Calculated properties

TiGe (titanium germanide) (Cmcm), (001) surface, 5.5 Å film by HSE06 → theoretical bandgap 0.00 eV
Ag2BeSiTe4 (I-4) by HLE17 (remark: doubtful) → CBM effective mass 0.41 m_0
Ag-Zn-In compound Ag5ZnIn (P4/mmm), neutral silver vacancy (11-fold site), 28-atom cell, from the pure elements by r2SCAN → formation energy E_f 0.58 eV
cation-ordered rock salt NbLi3O4, aluminum on the niobium site, 1 in 4 by r²SCAN+D3(BJ) → substitutional energy 4.98 eV
MnNi3S4 (manganese nickel sulfide) (P-43m) by MS-PBEl → electronic DOS in a window of about ±0.4 eV centered on the Fermi energy 0.573 states/eV per atom
Ti-Ni-Ga compound TiNi2Ga (P4/mmm), (110) surface, 8.5 Å film by HSE06 → workfunction 4.29 eV
V-Mo-Cr compound V2MoCr (P4/mmm) by r2SCAN → electronic DOS in a window of about ±0.2 eV centered on the Fermi energy 0.822 states/eV per atom, avg. Fermi velocity v_F 4.931 10⁵ m/s
PtLa4SeTeS (Imma) by PBEsol → atomic volume 28.1 A^3/atom